First-principles data

Task: estimate the DFT (r2SCAN) result for ZnRh2Se4 [Fd-3m].
Answer: magnetization M 0.00 Bohr magnetons per atom

Q: What does r2SCAN+U+rVV10 give for Mn2FeCl6 [P2/m]?
A: The magnetization M is 1.11 Bohr magnetons per atom.

Q: What does r2SCAN+D4 give for GeP [R3m]?
A: The magnetization M is 0.00 Bohr magnetons per atom.

Task: estimate the r2SCAN+rVV10 result for TiRbBr3 [P6_3/mmc].
Answer: magnetization M 0.00 Bohr magnetons per atom